Simulation summary

formula	space group	theory	formation energy per atom [eV atom⁻¹]
Ti2NbO3	P4/mmm	r²SCAN	-2.54
ScNbGe	P4/nmm	r²SCAN	-0.72